Simulation summary

ClINi, 2D slab, +1% biaxial strain in its plane by PBE+U => largest spin moment on one atom 1.620 μB
Eu2Pd5AlSi4 (Pmmm) by PBE+U => largest spin moment on one atom 6.710 μB
Ti3VO8 (Cmmm) by PBE => largest spin moment on one atom 0.837 μB
Lu2MnCrC4 (Pmmn) by PBE => largest spin moment on one atom 1.990 μB
orthorhombic Ba3MnSb3 (Cmce) by PBE => largest spin moment on one atom 3.700 μB
CdNiCl4 (C2/m), +1.2% uniaxial strain along [010] by LDA+U => largest spin moment on one atom 1.679 μB
ilmenite-type MnO3Sn, at 12 GPa by PBEsol+U => largest spin moment on one atom 4.602 μB
monoclinic CrF2 (P21/c) by r2SCAN => largest spin moment on one atom 3.771 μB [expt.: ordered moment 3.96 μB (distorted rutile, for Cr)]